DFT results

Task: estimate the r²SCAN+rVV10 result for Ca3PN(110) (Pm-3m)/AlP(110) (F-43m).
Answer: work of separation 0.98 J/m², shortest distance across 1.84 Å and interface dipole -2.41 eV

Task: estimate the r²SCAN with HSE06 band edges result for a film of V5Si3 on InAlAs2(001) (remark: this method failed its lab check).
Answer: electron barrier 0.40 eV and hole barrier 0.96 eV

Q: What does r²SCAN with HSE06 band edges give for Sc3Pt on amorphous ZrO2 (remark: a learned potential made the glass; doubtful)?
A: The hole barrier is 4.298 eV.

Q: What does r²SCAN+rVV10 give for P42/mnm TaO2(100) on Pm-3m Sr3SnO(110)?
A: The work of separation is 0.84 J/m², the shortest distance across is 2.36 Å and the contact potential is 2.51 eV.

Q: What does DFT (r2SCAN) give for a film of Ta2Si on Cd2SeTe(001)?
A: The interface energy is 0.86 J/m².

Q: What does r²SCAN+rVV10 give for R-3 MgTiO3(01-12) on Pnma NaMgF3(010)?
A: The work of separation is 1.86 J/m², the shortest distance across is 2.00 Å and the interface dipole is -0.08 eV.

Q: What does r²SCAN+rVV10 with HSE06 band edges give for CaCN2(01-12) (R-3m) grown on SiC2N4(110) (Pn-3m)?
A: The valence offset (film less substrate) is 0.99 eV and the conduction offset (film less substrate) is 0.28 eV.

Task: estimate the r²SCAN+rVV10 with HSE06 band edges result for monolayer MoSi2N4 on TaS2 (remark: this method failed a lab check: a barrier's change between two contacts, against spectra).
Answer: electron barrier 1.969 eV and hole barrier 0.408 eV

Task: estimate the r²SCAN+rVV10 with HSE06 band edges result for F-43m InAs(110) on P63/mmc BN(0001).
Answer: valence offset (film less substrate) 1.64 eV and conduction offset (film less substrate) -3.59 eV

Q: What does r²SCAN+rVV10 give for Ir(111) (Fm-3m)/Sb2Te3(0001) (R-3m)?
A: The shortest distance across is 2.56 Å and the interface dipole is 1.03 eV.

Task: estimate the r²SCAN+rVV10 with HSE06 band edges result for 1L-GaS/1L-Sb2Te3 (remark: this method failed a lab check: barrier for holes).
Answer: hole barrier from the lower sheet into the upper 1.620 eV

Q: What does r²SCAN+rVV10 with dielectric-dependent hybrid r²SCAN band edges give for AgInS2(110) (I-42d) grown on CuBr(110) (F-43m) (remark: not checked against measurements)?
A: The valence offset (film less substrate) is -0.40 eV and the conduction offset (film less substrate) is -1.32 eV.